[HSE06] RuIr4 in I4/m, tetragonal, (110) slab, 17.1 Å film: computed Eg = 0.00 eV